Relaxed structures from a DFT study of C on As's site next to Te on As's site in AlAs (F-43m)

They can include metastable forms and reference structures, such as a clean host or a free molecule. Learned potentials proposed many of the starting structures, and made any amorphous part.

A periodic cell (Al128As126CTe), relaxed in HSE06:
256
Lattice="-11.3653 11.3653 11.3653 11.3653 -11.3653 11.3653 11.3653 11.3653 -11.3653" pbc="T T T"
Al 11.498 8.905 -8.905
Al 8.542 11.39 -8.535
Te 12.766 7.164 -7.164
As 10.01 9.949 -7.183
As 7.107 12.791 -7.107
Al 5.687 5.688 -5.688
Al 8.562 8.539 -5.747
Al 5.688 11.37 -5.689
Al 11.253 5.59 -5.59
As 7.101 4.264 -4.264
As 12.799 4.252 -4.252
As 4.264 7.103 -4.266
As 7.133 9.943 -4.293
As 4.265 12.791 -4.263
As 9.924 7.126 -4.247
Al 5.698 8.526 -2.862
Al 8.527 11.37 -2.851
Al 5.678 2.84 -2.841
Al 11.357 2.83 -2.83
Al 17.06 2.835 -2.836
Al 2.842 5.678 -2.841
Al 8.507 5.683 -2.83
Al 14.208 5.688 -2.823
Al 11.375 8.531 -2.83
Al 5.678 14.218 -2.84
Al 2.829 17.104 -2.795
As 1.41 1.361 -1.361
As 7.093 1.417 -1.418
As 12.788 1.417 -1.417
As 18.481 1.415 -1.415
As 4.258 4.258 -1.419
As 9.938 4.262 -1.419
As 15.634 4.259 -1.419
As 7.095 7.106 -1.415
As 12.785 7.105 -1.411
As 4.271 9.943 -1.434
As 9.943 9.949 -1.421
As 7.102 12.791 -1.427
As 4.254 15.642 -1.418
As 1.44 18.556 -1.352
Al 5.646 0.005 -0.005
Al 11.362 -0.004 0.004
Al 17.055 -0.002 0.002
Al 2.844 2.817 -0.005
Al 8.511 2.837 0.002
Al 14.208 2.84 0.003
Al 0.007 5.676 0.004
Al 5.674 5.676 0.003
Al 11.359 5.68 0.006
Al 2.845 8.523 -0.008
Al 8.523 8.523 0.001
Al 5.686 11.364 -0.007
Al 2.841 14.197 -0.017
Al 0.252 -0.212 0.212
C 1.411 -1.386 1.385
As 7.084 -1.418 1.418
As 12.787 -1.423 1.423
As 18.484 -1.416 1.416
As 4.18 1.344 1.434
As -1.343 1.35 1.394
As 9.941 1.42 1.421
As 15.63 1.421 1.421
As 1.42 4.249 1.417
As 7.072 4.235 1.426
As 12.786 4.262 1.422
As -1.418 7.102 1.422
As 4.258 7.104 1.421
As 9.934 7.095 1.424
As 1.42 9.944 1.417
As 7.103 9.946 1.42
As 4.263 12.785 1.416
As 1.406 15.62 1.391
As -1.355 18.548 1.416
Al 2.57 -0.229 2.569
Al 2.969 16.953 2.717
Al 5.663 -2.845 2.844
Al 11.365 -2.845 2.845
Al 17.051 -2.827 2.827
Al 8.514 -0.006 2.833
Al 14.206 0.006 2.844
Al -0.007 2.818 2.837
Al 5.625 2.79 2.826
Al 11.362 2.841 2.843
Al 17.052 2.845 2.841
Al -2.84 5.679 2.842
Al 2.832 5.675 2.833
Al 8.504 5.666 2.84
Al 14.207 5.685 2.843
Al -0.003 8.524 2.845
Al 5.683 8.522 2.84
Al 11.362 8.52 2.842
Al -2.842 11.364 2.842
Al 2.849 11.358 2.838
Al 8.53 11.362 2.84
Al 0.01 14.195 2.834
Al 5.703 14.192 2.834
Al -2.803 17.112 2.826
As 4.194 -1.375 4.162
As 1.44 1.352 4.174
As 7.095 1.421 4.248
As -1.441 15.612 4.239
As 7.104 -4.255 4.255
As 12.784 -4.269 4.269
As 18.471 -4.251 4.251
As 9.943 -1.418 4.259
As 15.629 -1.418 4.26
As 12.788 1.432 4.27
As -1.418 4.258 4.257
As 4.253 4.253 4.251
As 9.942 4.263 4.262
As 15.628 4.267 4.264
As -4.265 7.103 4.264
As 1.42 7.103 4.261
As 7.101 7.101 4.263
As 12.785 7.105 4.262
As -1.432 9.941 4.27
As 4.272 9.946 4.27
As 9.948 9.944 4.263
As 1.42 12.776 4.26
As 7.115 12.78 4.266
As 4.286 15.608 4.271
Al 0 0.027 5.64
Al 5.642 0.005 5.628
Al 2.829 2.795 5.627
Al 5.706 -5.68 5.679
Al 11.368 -5.696 5.696
Al 8.523 -2.837 5.682
Al 14.208 -2.841 5.679
Al 11.364 0.004 5.68
Al -2.843 2.848 5.68
Al 8.515 2.84 5.674
Al 14.205 2.86 5.697
Al -5.69 5.692 5.691
Al -0.002 5.679 5.678
Al 5.675 5.674 5.673
Al 11.363 5.687 5.686
Al -2.861 8.526 5.699
Al 2.842 8.522 5.68
Al 8.526 8.523 5.686
Al -0.006 11.359 5.686
Al 5.702 11.359 5.697
Al -2.858 14.195 5.682
Al 2.843 14.189 5.677
Al 2.969 -2.717 5.778
As 7.109 -7.106 7.106
As 12.782 -7.126 7.126
As 4.286 -4.271 7.123
As 9.943 -4.263 7.103
As 1.406 -1.392 7.11
As 7.075 -1.411 7.073
As 12.785 -1.421 7.098
As -1.418 1.421 7.094
As 4.254 1.418 7.088
As 9.941 1.426 7.098
As 1.426 4.236 7.072
As -4.265 4.268 7.103
As 7.1 4.262 7.098
As 12.791 4.293 7.129
As -7.112 7.114 7.113
As -1.423 7.103 7.102
As 4.263 7.101 7.098
As 9.948 7.108 7.107
As -4.293 9.94 7.13
As 1.42 9.943 7.103
As 7.132 9.95 7.129
As -7.107 12.785 7.107
As -1.427 12.784 7.103
As 4.268 12.784 7.107
Al 8.535 -5.69 8.53
Al 5.703 -2.834 8.538
Al 11.365 -2.841 8.522
Al 2.841 0.017 8.533
Al 8.509 0.003 8.506
Al 14.209 -0.002 8.515
Al -0.001 2.846 8.515
Al 5.678 2.84 8.512
Al 11.364 2.85 8.519
Al -2.85 5.691 8.525
Al 2.84 5.668 8.505
Al 8.523 5.685 8.517
Al -0.003 8.522 8.524
Al 5.686 8.524 8.52
Al 11.358 8.528 8.547
Al -8.521 11.371 8.549
Al -2.854 11.363 8.529
Al 2.842 11.362 8.525
Al 11.377 -8.567 8.567
Al -5.74 8.539 8.575
Al 8.575 11.357 8.57
As 12.785 -4.262 9.942
As 4.263 -1.416 9.945
As 9.934 -1.417 9.932
As 7.102 1.427 9.94
As 12.783 1.415 9.933
As -1.424 4.267 9.939
As 4.265 4.263 9.94
As 9.948 4.272 9.944
As -4.27 7.117 9.944
As 1.423 7.095 9.933
As 7.107 7.107 9.94
As -1.424 9.945 9.945
As 4.265 9.944 9.944
As 9.954 -7.112 9.95
As 7.115 -4.266 9.95
As 1.417 1.433 9.95
As -7.185 9.931 10.021
As 10.023 9.971 10.015
Al 11.365 5.725 11.338
Al 8.542 8.535 11.341
Al 8.575 -8.57 11.374
Al 5.701 -5.697 11.371
Al 2.849 -2.838 11.373
Al 8.53 -2.84 11.368
Al -0.003 0.008 11.367
Al 5.685 0.007 11.366
Al 11.362 -0.002 11.357
Al -2.856 2.859 11.362
Al 2.844 2.85 11.367
Al 8.527 2.851 11.36
Al -5.723 5.737 11.36
Al -0.001 5.685 11.362
Al 5.688 5.689 11.36
Al -2.851 8.532 11.371
Al 2.84 8.521 11.359
Al -8.795 8.796 11.594
As -7.172 7.203 12.74
As 7.132 -7.129 12.781
As 4.271 -4.27 12.784
As 1.42 -1.417 12.787
As 7.103 -1.42 12.784
As -1.431 1.433 12.783
As 4.271 1.434 12.787
As 9.943 1.421 12.781
As -4.29 4.293 12.776
As 1.42 4.267 12.786
As 7.133 4.293 12.788
As -1.422 7.106 12.783
As 4.264 7.105 12.783
Al 5.683 -2.841 14.209
Al 2.846 0.008 14.207
Al 0 2.843 14.206
Al 5.698 2.862 14.204
Al -2.842 5.683 14.203
Al 2.842 5.687 14.207
As 4.258 -1.421 15.627
As 1.42 1.423 15.627
As 7.095 1.415 15.624
As -1.422 4.262 15.628
As 4.264 4.266 15.627
Al 2.832 -2.833 17.055
Al 0.008 -0.004 17.054
Al 5.674 -0.003 17.054
Al -2.83 2.835 17.056
Al 2.842 2.841 17.052
As 1.42 -1.418 18.482
As -1.412 1.415 18.478

A periodic cell (Al128As126CTe), relaxed in DD-r2SCAN (12.1% exact exchange):
256
Lattice="-11.3351 11.3351 11.3351 11.3351 -11.3351 11.3351 11.3351 11.3351 -11.3351" pbc="T T T"
Al 11.466 8.88 -8.88
Al 8.518 11.359 -8.511
As 9.982 9.923 -7.162
Te 12.733 7.142 -7.142
As 7.087 12.757 -7.087
Al 5.672 5.672 -5.672
Al 8.539 8.516 -5.73
Al 5.673 11.339 -5.673
Al 11.22 5.572 -5.571
As 7.083 4.252 -4.252
As 4.253 7.084 -4.254
As 7.113 9.916 -4.281
As 4.253 12.756 -4.251
As 12.764 4.239 -4.239
As 9.898 7.106 -4.235
Al 5.682 8.503 -2.853
Al 5.663 2.832 -2.832
Al 11.327 2.821 -2.821
Al 17.014 2.828 -2.827
Al 2.834 5.663 -2.833
Al 8.484 5.667 -2.821
Al 14.17 5.672 -2.815
Al 11.344 8.507 -2.821
Al 8.504 11.339 -2.843
Al 5.663 14.18 -2.832
Al 2.821 17.057 -2.788
As 1.407 1.358 -1.358
As 7.074 1.413 -1.413
As 12.753 1.412 -1.412
As 18.431 1.411 -1.411
As 4.247 4.247 -1.415
As 15.592 4.247 -1.415
As 9.912 4.25 -1.414
As 1.417 7.084 -1.419
As 7.076 7.087 -1.41
As 12.752 7.086 -1.407
As 4.26 9.916 -1.429
As 9.916 9.922 -1.416
As 7.083 12.756 -1.422
As 4.243 15.599 -1.413
As 1.435 18.505 -1.349
Al 5.632 0.004 -0.004
Al 11.332 -0.005 0.005
Al 17.009 -0.002 0.003
Al 2.836 2.81 -0.004
Al 8.489 2.828 0.003
Al 14.17 2.832 0.004
Al 0.007 5.661 0.005
Al 5.658 5.661 0.004
Al 11.329 5.664 0.007
Al 2.838 8.5 -0.007
Al 8.5 8.5 0.002
Al 5.671 11.333 -0.006
Al 2.833 14.158 -0.017
Al 0.249 -0.209 0.21
C 1.407 -1.381 1.382
As 7.066 -1.415 1.415
As 12.753 -1.42 1.42
As 18.433 -1.413 1.413
As -1.341 1.349 1.392
As 4.171 1.343 1.43
As 9.915 1.416 1.418
As 15.588 1.417 1.418
As 1.416 4.238 1.415
As 7.054 4.224 1.423
As 12.752 4.25 1.419
As -1.414 7.083 1.419
As 4.247 7.085 1.419
As 9.908 7.076 1.421
As 1.416 9.917 1.414
As 7.084 9.919 1.417
As 4.252 12.751 1.413
As 1.403 15.577 1.389
As -1.353 18.498 1.413
Al 2.565 -0.227 2.565
Al 2.962 16.905 2.709
Al 5.648 -2.837 2.837
Al 11.334 -2.838 2.838
Al 17.006 -2.821 2.821
Al 8.492 -0.006 2.827
Al 14.168 0.005 2.837
Al -0.007 2.811 2.83
Al 5.611 2.784 2.819
Al 11.332 2.833 2.836
Al 17.006 2.837 2.835
Al -2.832 5.664 2.836
Al 2.824 5.66 2.827
Al 8.482 5.651 2.833
Al 14.169 5.669 2.837
Al -0.003 8.5 2.838
Al 5.667 8.498 2.834
Al 11.332 8.497 2.835
Al -2.835 11.333 2.835
Al 2.841 11.327 2.832
Al 8.508 11.331 2.833
Al 0.009 14.157 2.828
Al 5.688 14.153 2.827
Al -2.797 17.065 2.82
As 7.085 -4.245 4.245
As 18.423 -4.24 4.241
As 4.185 -1.373 4.154
As 9.916 -1.415 4.249
As 15.587 -1.415 4.249
As 1.435 1.35 4.166
As 7.077 1.417 4.238
As -1.414 4.247 4.247
As 4.242 4.241 4.241
As 1.416 12.742 4.25
As -1.438 15.57 4.23
As 12.75 -4.258 4.258
As 12.754 1.427 4.259
As 9.916 4.251 4.252
As 15.587 4.255 4.254
As -4.253 7.083 4.253
As 1.416 7.084 4.25
As 7.082 7.082 4.252
As 12.751 7.085 4.252
As -1.428 9.915 4.259
As 4.26 9.919 4.259
As 9.921 9.916 4.252
As 7.096 12.745 4.256
As 4.275 15.565 4.26
Al 0 0.026 5.627
Al 5.628 0.005 5.615
Al 2.821 2.788 5.614
Al 5.69 -5.665 5.666
Al 11.337 -5.681 5.681
Al 8.5 -2.831 5.668
Al 14.17 -2.834 5.665
Al 11.334 0.003 5.666
Al -2.835 2.84 5.666
Al 8.493 2.832 5.66
Al 14.167 2.852 5.682
Al -5.675 5.676 5.677
Al -0.002 5.663 5.664
Al 5.66 5.658 5.659
Al 11.333 5.671 5.672
Al -2.853 8.502 5.685
Al 2.834 8.499 5.666
Al 8.503 8.5 5.671
Al 14.159 8.508 5.675
Al -5.677 11.332 5.675
Al -0.006 11.328 5.671
Al 5.686 11.329 5.682
Al -2.851 14.156 5.668
Al 2.835 14.15 5.663
Al 2.962 -2.709 5.765
As 7.09 -7.088 7.088
As 12.748 -7.106 7.107
As 4.275 -4.259 7.105
As 9.916 -4.252 7.085
As 1.403 -1.388 7.094
As 7.057 -1.408 7.056
As 12.751 -1.418 7.08
As -1.414 1.417 7.076
As 4.243 1.414 7.071
As 9.915 1.421 7.08
As 1.422 4.225 7.055
As 7.081 4.25 7.08
As -4.254 4.256 7.086
As 12.757 4.28 7.11
As -7.093 7.094 7.095
As -1.419 7.084 7.084
As 4.252 7.081 7.08
As 9.921 7.089 7.089
As -4.281 9.913 7.112
As 1.416 9.916 7.085
As 7.112 9.923 7.11
As -1.423 12.75 7.085
As 4.257 12.75 7.089
As -7.088 12.75 7.088
Al 11.346 -8.544 8.544
Al 8.512 -5.676 8.508
Al 5.688 -2.827 8.517
Al 11.335 -2.834 8.5
Al 2.833 0.017 8.513
Al 8.487 0.003 8.485
Al 14.172 -0.003 8.493
Al -0.001 2.838 8.494
Al 5.663 2.832 8.491
Al 11.334 2.842 8.498
Al -2.842 5.675 8.503
Al 2.832 5.653 8.484
Al 8.5 5.669 8.495
Al -0.003 8.499 8.502
Al 5.671 8.501 8.498
Al 11.328 8.505 8.524
Al -8.499 11.34 8.526
Al -2.846 11.332 8.507
Al 2.835 11.331 8.503
Al 8.551 11.326 8.547
Al -5.724 8.516 8.552
As 9.927 -7.094 9.924
As 7.096 -4.256 9.925
As 4.252 -1.413 9.92
As 9.908 -1.414 9.907
As 1.413 1.428 9.925
As 7.083 1.423 9.915
As 12.749 1.41 9.907
As -1.42 4.255 9.914
As 4.253 4.251 9.915
As 9.921 4.26 9.918
As -4.258 7.097 9.918
As 1.419 7.076 9.908
As 7.087 7.088 9.914
As -1.42 9.918 9.92
As 4.253 9.917 9.918
As -7.164 9.905 9.993
As 9.994 9.943 9.987
Al 8.551 -8.547 11.344
Al 5.686 -5.682 11.342
Al 2.841 -2.831 11.343
Al 8.508 -2.833 11.339
Al -0.003 0.007 11.338
Al 5.671 0.007 11.337
Al 11.332 -0.003 11.328
Al 2.837 2.842 11.338
Al 8.504 2.843 11.331
Al -2.848 2.85 11.332
Al -5.707 5.72 11.33
Al -0.001 5.669 11.332
Al 5.673 5.673 11.331
Al 11.335 5.709 11.31
Al -2.843 8.508 11.342
Al 2.833 8.498 11.33
Al 8.518 8.512 11.311
Al -8.77 8.771 11.562
As 7.112 -7.11 12.748
As -1.427 1.428 12.75
As 9.916 1.416 12.748
As -4.278 4.279 12.743
As -7.15 7.181 12.708
As 4.26 -4.259 12.751
As 1.416 -1.414 12.753
As 7.084 -1.417 12.752
As 4.26 1.429 12.754
As 1.416 4.255 12.754
As 7.113 4.281 12.755
As -1.419 7.086 12.75
As 4.252 7.086 12.75
Al 5.667 -2.834 14.172
Al 2.838 0.007 14.17
Al 0 2.835 14.17
Al 5.682 2.853 14.167
Al -2.835 5.668 14.166
Al 2.835 5.671 14.17
As 4.247 -1.418 15.586
As 1.417 1.419 15.586
As 7.076 1.41 15.584
As -1.419 4.25 15.587
As 4.253 4.254 15.587
Al 0.007 -0.005 17.009
Al -2.823 2.827 17.011
Al 2.834 2.833 17.008
As 1.416 -1.414 18.432
As -1.408 1.411 18.429

A periodic cell (Al128As126CTe), relaxed in r2SCAN:
256
Lattice="-11.3575 11.3575 11.3575 11.3575 -11.3575 11.3575 11.3575 11.3575 -11.3575" pbc="T T T"
Al 11.489 8.898 -8.898
Al 8.535 11.382 -8.528
Te 12.757 7.157 -7.157
As 10.001 9.943 -7.177
As 7.101 12.782 -7.101
Al 5.683 5.684 -5.683
Al 8.555 8.533 -5.741
Al 5.684 11.362 -5.684
Al 11.242 5.582 -5.582
As 7.096 4.261 -4.26
As 4.261 7.098 -4.262
As 7.127 9.935 -4.289
As 4.262 12.781 -4.26
As 12.789 4.247 -4.247
As 9.917 7.12 -4.243
Al 5.694 8.52 -2.858
Al 5.674 2.838 -2.838
Al 11.349 2.827 -2.826
Al 17.048 2.833 -2.833
Al 2.84 5.674 -2.839
Al 8.5 5.678 -2.826
Al 14.198 5.684 -2.821
Al 11.367 8.524 -2.827
Al 8.521 11.362 -2.848
Al 5.674 14.207 -2.838
Al 2.827 17.091 -2.793
As 1.41 1.361 -1.361
As 7.088 1.416 -1.416
As 12.779 1.415 -1.415
As 18.468 1.414 -1.414
As 4.255 4.255 -1.418
As 9.932 4.259 -1.417
As 15.623 4.255 -1.417
As 1.419 7.098 -1.421
As 7.09 7.101 -1.413
As 12.777 7.1 -1.409
As 4.268 9.936 -1.432
As 9.936 9.942 -1.419
As 7.097 12.781 -1.425
As 4.251 15.63 -1.416
As 1.438 18.541 -1.352
Al 5.643 0.004 -0.004
Al 11.354 -0.005 0.005
Al 17.042 -0.002 0.003
Al 2.842 2.815 -0.004
Al 8.506 2.834 0.003
Al 14.198 2.838 0.004
Al 0.007 5.672 0.005
Al 5.67 5.672 0.004
Al 11.351 5.675 0.007
Al 2.843 8.517 -0.007
Al 8.517 8.517 0.002
Al 5.682 11.356 -0.006
Al 2.839 14.186 -0.017
Al 0.249 -0.21 0.21
C 1.41 -1.383 1.384
As 7.08 -1.417 1.418
As 12.778 -1.423 1.423
As 18.47 -1.415 1.416
As 4.179 1.345 1.433
As -1.344 1.351 1.395
As 9.935 1.419 1.421
As 15.619 1.42 1.421
As 1.419 4.246 1.417
As 7.067 4.232 1.425
As 12.777 4.258 1.422
As -1.417 7.097 1.422
As 4.255 7.099 1.421
As 9.927 7.09 1.424
As 1.419 9.937 1.417
As 7.098 9.938 1.42
As 4.261 12.776 1.416
As 1.406 15.607 1.391
As -1.356 18.535 1.415
Al 2.571 -0.227 2.57
Al 2.968 16.938 2.714
Al 5.66 -2.843 2.843
Al 11.357 -2.844 2.844
Al 17.039 -2.826 2.826
Al 8.509 -0.006 2.833
Al 14.196 0.005 2.843
Al -0.007 2.817 2.836
Al 5.622 2.789 2.825
Al 11.354 2.838 2.842
Al 17.039 2.843 2.84
Al -2.838 5.675 2.841
Al 2.83 5.671 2.833
Al 8.499 5.662 2.839
Al 14.197 5.68 2.842
Al -0.003 8.517 2.844
Al 5.679 8.515 2.839
Al 11.355 8.514 2.841
Al 2.847 11.35 2.837
Al -2.84 11.356 2.841
Al 8.525 11.353 2.839
Al 0.009 14.185 2.834
Al 5.7 14.181 2.833
Al -2.802 17.099 2.825
As 18.459 -4.249 4.249
As 4.193 -1.375 4.162
As 1.438 1.352 4.174
As 7.091 1.42 4.246
As 4.25 4.249 4.249
As -1.441 15.6 4.238
As 7.099 -4.253 4.253
As 12.775 -4.267 4.267
As 9.936 -1.418 4.257
As 15.618 -1.417 4.258
As 12.779 1.43 4.268
As -1.417 4.255 4.255
As 9.935 4.26 4.26
As 15.617 4.264 4.262
As -4.262 7.097 4.262
As 1.419 7.098 4.259
As 7.096 7.096 4.261
As 12.777 7.099 4.26
As -1.43 9.934 4.268
As 4.268 9.939 4.267
As 9.941 9.936 4.261
As 1.419 12.767 4.258
As 7.11 12.77 4.264
As 4.283 15.596 4.268
Al 0 0.026 5.638
Al 5.64 0.005 5.627
Al 2.827 2.793 5.625
Al 5.702 -5.676 5.677
Al 11.36 -5.692 5.693
Al 8.517 -2.836 5.679
Al 14.198 -2.84 5.676
Al 11.356 0.003 5.677
Al -2.841 2.846 5.677
Al 8.51 2.838 5.671
Al 14.195 2.857 5.694
Al -5.686 5.687 5.688
Al -0.002 5.674 5.676
Al 5.671 5.67 5.67
Al 11.355 5.682 5.683
Al -2.858 8.519 5.696
Al 2.84 8.515 5.677
Al 8.519 8.516 5.683
Al 14.187 8.525 5.687
Al -5.688 11.354 5.686
Al -0.006 11.351 5.683
Al 5.697 11.351 5.693
Al -2.857 14.184 5.679
Al 2.841 14.178 5.674
Al 2.968 -2.714 5.777
As 7.104 -7.102 7.102
As 12.773 -7.121 7.121
As 4.283 -4.268 7.12
As 9.936 -4.26 7.099
As 1.406 -1.391 7.108
As 7.071 -1.411 7.07
As 12.776 -1.421 7.094
As -1.417 1.42 7.09
As 4.251 1.417 7.085
As 9.934 1.424 7.094
As 1.424 4.234 7.069
As -4.262 4.264 7.1
As 7.095 4.258 7.094
As 12.782 4.289 7.124
As -7.107 7.108 7.109
As -1.422 7.098 7.098
As 4.26 7.096 7.094
As 9.94 7.103 7.103
As -4.29 9.932 7.126
As 1.419 9.936 7.099
As 7.126 9.942 7.124
As -7.102 12.775 7.102
As -1.426 12.775 7.099
As 4.265 12.775 7.103
Al 8.529 -5.687 8.525
Al 5.7 -2.832 8.534
Al 11.357 -2.84 8.517
Al 2.839 0.017 8.53
Al 8.504 0.003 8.502
Al 14.2 -0.003 8.51
Al -0.001 2.843 8.51
Al 5.674 2.838 8.508
Al 11.356 2.847 8.515
Al -2.848 5.686 8.52
Al 2.838 5.664 8.501
Al 8.517 5.68 8.512
Al -0.003 8.516 8.519
Al 5.682 8.518 8.515
Al 11.35 8.522 8.541
Al -8.516 11.362 8.543
Al -2.852 11.354 8.524
Al 2.84 11.353 8.52
Al 11.369 -8.561 8.561
Al -5.736 8.533 8.569
Al 8.567 11.349 8.564
As 9.947 -7.108 9.944
As 7.11 -4.264 9.945
As 4.261 -1.416 9.94
As 9.928 -1.417 9.927
As 1.416 1.431 9.945
As 7.097 1.425 9.934
As 12.774 1.413 9.926
As -1.423 4.264 9.934
As 4.262 4.26 9.934
As 9.941 4.268 9.938
As -4.267 7.111 9.938
As 1.422 7.09 9.928
As 7.101 7.102 9.933
As -1.423 9.937 9.939
As 4.261 9.937 9.938
As -7.178 9.925 10.013
As 10.014 9.963 10.007
Al 11.357 5.72 11.332
Al 8.535 8.529 11.334
Al 8.567 -8.564 11.367
Al 5.697 -5.693 11.364
Al 2.847 -2.837 11.366
Al 8.525 -2.839 11.362
Al -0.003 0.007 11.361
Al 5.682 0.007 11.36
Al 11.354 -0.003 11.35
Al 2.842 2.848 11.361
Al 8.521 2.849 11.353
Al -2.854 2.856 11.355
Al -5.718 5.731 11.353
Al -0.001 5.681 11.355
Al 5.684 5.684 11.353
Al -2.849 8.525 11.364
Al 2.838 8.515 11.353
Al -8.787 8.788 11.585
As -7.164 7.196 12.733
As 7.126 -7.124 12.773
As 4.268 -4.267 12.777
As 1.419 -1.417 12.779
As 7.098 -1.42 12.777
As -1.429 1.431 12.775
As 4.268 1.432 12.779
As 9.936 1.419 12.774
As -4.286 4.288 12.769
As 1.419 4.264 12.779
As 7.127 4.289 12.78
As -1.421 7.1 12.776
As 4.26 7.1 12.775
Al 5.679 -2.839 14.2
Al 2.843 0.007 14.198
Al 0 2.841 14.198
Al 5.694 2.859 14.195
Al -2.84 5.679 14.194
Al 2.84 5.682 14.198
As 4.255 -1.421 15.617
As 1.419 1.422 15.617
As 7.09 1.413 15.615
As -1.422 4.259 15.618
As 4.261 4.263 15.617
Al 0.007 -0.005 17.043
Al -2.828 2.833 17.045
Al 2.84 2.839 17.041
As 1.419 -1.417 18.469
As -1.411 1.414 18.466
